First-principles data

Pd at the Ni position (site 2 of 2) in Ni6InSn in P-6m2 (on 1 of 18 sublattice sites) was studied in PET-OMat-S (machine-learned potential), where its energy of substitution equals -0.24 eV.
Cl substituting for S in AgCuHgSiS4 in I-4 (1 in 16) was studied in HSE (remark: doubtful: it includes the strain energy of another functional's geometry), where its energy of substitution equals 0.74 eV.